r2SCAN predicts that HfZrMnCo (P4mm) has a net magnetization of 0.00 Bohr magnetons per atom.
r2SCAN predicts that SrCuNb2O6F (I-4m2) has a Cu 3d orbital occupancy per atom of 9.7, a Cu 3d-band center vs. VBM (occupied states) of -0.87 eV, a Nb 4d orbital occupancy per atom of 2.6, a Nb 4d-band center vs. VBM (occupied states) of -6.10 eV, an O 2p orbital occupancy per atom of 4.9 and an O 2p-band center vs. VBM (occupied states) of -4.86 eV.
r2SCAN+U predicts that tetragonal UCs2Br2Cl4 (I4/mmm) has a density of states effective mass for electrons of 20 m_e, an effective density of states at the conduction band edge at 300 K of 2.3e+21 cm⁻³, a spacing of the two lowest conduction bands in the spin channel of the CBM of 0.42 eV, an energy separation to the opposite-spin conduction band minimum of 0.96 eV, a hole mass of 40 m_e and a valence-band density-of-states effective mass of 18 m_e.
r2SCAN+rVV10 gives trigonal KFr2Br3 (P-3m1) an energy above the hull (EAH) of 49 meV/atom, a ρ of 4.52 g cm⁻³ and a formation energy with SOC of -1.939 eV per atom.
r2SCAN gives Rb3Y(BO3)2 (P-3m1) a ⟨q_Bader⟩(Rb) of 0.84 e, a ⟨q_Bader⟩(Y) of 2.29 e, a ⟨q_Bader⟩(B) of 2.39 e and a ⟨q_Bader⟩(O) of -1.60 e.
GW (G0W0 from r2SCAN) gives monoclinic V2MgO6 (C2/m) a computed VBM–CBM gap of 4.83 eV.
r2SCAN gives monoclinic HgAsF6Cl (C2) a first-neighbor distance r(As–F) of 1.71 Å and a first-neighbor distance r(Hg–Cl) of 2.43 Å.
r2SCAN predicts that tetragonal Zn6PtSr (P4/mmm) has a formation energy of -0.29 eV per atom.
r2SCAN predicts that hexagonal AlInHf4N2 (P-6m2) has an Al quadrupolar coupling constant C_Q (absolute value) of 16.1 MHz, a position of the highest-frequency peak in the aluminum NQR spectrum of 4.83 MHz, a nitrogen electric field gradient (V_zz) of -0.20 ×10²¹ V/m², an asymmetry parameter η of the N EFG tensor of 0.00, a N quadrupolar coupling constant C_Q (absolute value) of 0.097 MHz and a position of the highest-frequency peak in the nitrogen NQR spectrum of 0.073 MHz.
r2SCAN predicts that cubic Sc6BBi2 (Fm-3m) has a scandium electric field gradient (V_zz) of -8.36 ×10²¹ V/m², an asymmetry parameter η of the Sc EFG tensor of 0.00, a Sc quadrupolar coupling constant C_Q (absolute value) of 44.5 MHz, a position of the highest-frequency peak in the scandium NQR spectrum of 9.53 MHz, a boron electric field gradient (V_zz) of 0.00 ×10²¹ V/m² and a bismuth electric field gradient (V_zz) of 0.00 ×10²¹ V/m².
r2SCAN gives tetragonal Ga4Ru5Nb (P4/mmm) (remark: metallic, and in good metals electrons carry most of the heat) a B/G of 2.17, a P-wave velocity V_P of 5.96 km/s, a shear wave velocity of 3.18 km/s, a Debye sound velocity v_D of 3.56 km/s, a Debye temperature θ_D of 439 K and a minimum lattice thermal conductivity of 1.2 W/m·K.
r2SCAN predicts that rhombohedral PtRu3Y2 (R-3m) has a volume-normalised absorption cross-section of a small spherical particle in water over 400–700 nm of 11 μm²/μm³ and a volume-normalised absorption cross-section of a small spherical particle in water over 700–1350 nm of 2.5 μm²/μm³.
r2SCAN gives monoclinic PtIr3Zr4 (Pm) a volume-normalised absorption cross-section of a small spherical particle in water over 400–700 nm of 11 μm²/μm³ and a volume-normalised absorption cross-section of a small spherical particle in water over 700–1350 nm of 5.4 μm²/μm³.
r2SCAN gives monoclinic Ce4N2Te2S (C2/m) a Ce 5d orbital occupancy per atom of 1.6, an occupied Ce 5d band center relative to the Fermi level of -3.45 eV, a Ce 4f orbital occupancy per atom of 1.2, an occupied Ce 4f band center relative to the Fermi level of -0.56 eV, a N 2p orbital occupancy per atom of 3.8 and an occupied N 2p band center relative to the Fermi level of -2.99 eV.
r2SCAN+U predicts that tetragonal CrIn2ZnF6 (I4/mmm) has a Zn 3d orbital occupancy per atom of 10, a Zn 3d-band center vs. VBM (occupied states) of -6.25 eV, an In 5s orbital occupancy per atom of 1.8, an In 5s-band center vs. VBM (occupied states) of -2.83 eV, an In 5p orbital occupancy per atom of 0.5 and an In 5p-band center vs. VBM (occupied states) of -5.64 eV.
r2SCAN shifted to the HSE06 gap + spin-orbit coupling gives tetragonal TlAgAt2 (I4/mcm) a computed absorption edge offset above E_g of 0.12 eV, a threshold energy for direct absorption of 10 per micrometer of 2.01 eV, an α at 589 nm (direct transitions only) of 11 per μm and a theoretical maximum power conversion efficiency of a 0.5 μm thick solar cell from direct absorption of 28.9 %.
r2SCAN+rVV10 gives cubic Bi12Ir4Ba (Im-3) a plasma energy of 2.34 eV, a Fermi velocity v_F (rms) of 3.58 ×10⁵ m/s and a product of electrical resistivity ρ and carrier mean free path λ of 37.5 ×10⁻¹⁶ Ω m².
r2SCAN predicts that rhombohedral AlFe3C (R-3m) has a Fe 3d PDOS at E_F (states/eV/Fe atom) of 0.96, an Al 3p PDOS at E_F (states/eV/Al atom) of 0.080 and a C 2p PDOS at E_F (states/eV/C atom) of 0.066.
r2SCAN gives Ca2Pt4Zn3 (Cmce) a hyperbolic bandwidth of 0.00 eV and an interband ε_2 averaged over 800–2500 nm of 45.
r2SCAN+U predicts that VO (Pmmn) has a density of states effective mass for electrons of 1.6 m_e, an effective density of states at the conduction band edge at 300 K of 5.2e+19 cm⁻³, a spacing of the two lowest conduction bands in the spin channel of the CBM of 0.06 eV, a hole mass of 4.2 m_e, a valence-band density-of-states effective mass of 12 m_e and a VB effective density of states at 300 K of 1e+21 cm⁻³.
r2SCAN+rVV10 predicts that Rb5GaCl6 (C2/m) has a V/N of 33.6 Å^3/atom.
In experiments on Fe10V2Y (ThMn12 type, I4/mmm), the saturation moment per atom is 1.31 μB (average per 3d transition metal atom). r2SCAN + spin-orbit coupling predicts that orthorhombic Fe10V2Y (Immm) has a magnetocrystalline anisotropy constant of 0.68 MJ/m³, a magnetocrystalline anisotropy energy of 0.062 meV per magnetic atom, a magnetic anisotropy field H_K of 1.3 T, a magnetic hardness parameter κ of 0.70, a theoretical limit of the magnetic energy product (BH)_max of 346 kJ/m³ and a spin magnetization of 1.32 T.
r2SCAN shifted to the HSE06 gap predicts that monoclinic RuFeTa2As2 (Pm) has a computed absorption edge offset above E_g of 0.90 eV, a threshold energy for direct absorption of 10 per micrometer of 2.55 eV, an α at 589 nm (direct transitions only) of 0.51 per μm and a theoretical maximum power conversion efficiency of a 0.5 μm thick solar cell from direct absorption of 12.3 %.
r2SCAN+rVV10 predicts that Cs3InBi2 (Ibam) has an indium electric field gradient (V_zz) of -0.49 ×10²¹ V/m², an asymmetry parameter η of the In EFG tensor of 0.95, an In quadrupolar coupling constant C_Q (absolute value) of 9.18 MHz, a position of the highest-frequency peak in the indium NQR spectrum of 1.41 MHz, a bismuth electric field gradient (V_zz) of -61.7 ×10²¹ V/m² and an asymmetry parameter η of the Bi EFG tensor of 0.14.
r2SCAN predicts that rhombohedral Sr4GeSi (R-3m) has a ⟨q_Bader⟩(Sr) of 1.30 e, a ⟨q_Bader⟩(Ge) of -2.59 e and a ⟨q_Bader⟩(Si) of -2.61 e.
r2SCAN predicts that π-Al9FeMg3Si5 has a spectral reflectance R(λ) at 450 nm of 64 %, a spectral reflectance R(λ) at 550 nm of 60 %, a spectral reflectance R(λ) at 633 nm of 54 % and a spectral reflectance R(λ) at 650 nm of 54 %.
r2SCAN+U predicts that triclinic Mo2La3O10 (P1) has an electron eff. mass (19° off the (100) normal) of 4.8 m_e, an electron mass 25° off the c-axis of 6.8 m_e and an effective mass of electrons at an angle of 25° to the crystallographic b axis of 8.2 m_e.
r2SCAN gives orthorhombic AlCu (Pmmn) a volume-normalised absorption cross-section of a small spherical particle in water over 400–700 nm of 8.3 μm²/μm³ and a volume-normalised absorption cross-section of a small spherical particle in water over 700–1350 nm of 3.0 μm²/μm³.
r2SCAN gives CaCu5-type Co5Th a plasma energy of 3.38 eV, a Fermi velocity v_F (rms) of 2.75 ×10⁵ m/s, a product of electrical resistivity ρ and carrier mean free path λ of 15.3 ×10⁻¹⁶ Ω m², a minimum plasma frequency of 3.08 eV, a Drude plasma energy (maximum over directions) of 3.89 eV and a product of bulk resistivity and mean free path (ρ_0λ) along the optimal axis of 12.3 ×10⁻¹⁶ Ω m².
r2SCAN predicts that rhombohedral Y8SiSe4S3 (R-3m) has a first-neighbor distance r(Y–S) of 2.76 Å, a first-neighbor distance r(Y–Si) of 2.76 Å and a first-neighbor distance r(Y–Se) of 2.92 Å.
r2SCAN shifted to the HSE06 gap gives rhombohedral InLaBa3O6 (R-3c) an ordinary refractive index at 589 nm of 2.00 and a refractive index n in the crystallographic c direction at λ = 589 nm of 2.05.
r2SCAN gives trigonal PuLi2N2 (P-3m1) a Pu 6d PDOS at E_F (states/eV/Pu atom) of 0.041, a Pu 5f PDOS at E_F (states/eV/Pu atom) of 0.61 and a N 2p PDOS at E_F (states/eV/N atom) of 0.040.